DFT results

HfNiGa (space group P-62m) / DFT (PBEsol) / density of states within about 0.2 eV of the Fermi level 0.317 states/eV per atom
ZrMo2O8 (space group C2/m), Se substituting for O (site 3 of 3), 1 in 48 / r2SCAN meta-GGA (remark: doubtful: it includes the strain energy of another functional's geometry) / substitution energy 3.02 eV
Au2AgInSb (space group P3m1) / MACE-MPA-0 (machine-learned potential) (remark: doubtful: it relaxed to a cell whose proportions differ from the given one's by over 8%) / volume 23.2 Å³/atom
Ag3 F4 Li1 Pb4 Te4 (space group No. 121) / DFT (PBEsol) / volume 21.6 Å³/atom
CaNi2In2 (space group C2/m), (010) surface, 8.0 Å film / DFT (PBEsol) / density of states within about 0.2 eV of the Fermi level 0.692 states/eV per atom
Br4 H1 K5(100) surface (space group No. 139), 9.2-Å-thick slab / r2SCAN meta-GGA / distance between the film's outermost nuclei 7.479 Å / shortest distance between two atoms 2.849 Å
Hf3Ti2VN6 (space group P3m1) / BEEF-vdW / density of states within about 0.4 eV of the Fermi level 0.464 states/eV per atom
NaMg2AlSe3S (space group Cm) / DFT (PBEsol) / electron effective mass 0.21 m_e
RuPdP (space group F-43m), Au substituting for Pd, 1 in 8 / DFT (PBEsol) / substitution energy 1.32 eV
ZrNb2N3 (space group P-6m2), O substituting for N (site 1 of 3), 1 in 24 / OFR2 (remark: doubtful: it includes the strain energy of another functional's geometry) / substitution energy -1.04 eV
Au1 Ba1 Mg1 (space group No. 189) / r2SCAN meta-GGA / formation energy -0.56 eV/atom
Mn1 N1 Si1 Y1(100) surface (space group No. 129), 7.2-Å-thick slab / DFT-LDA / work function 3.78 eV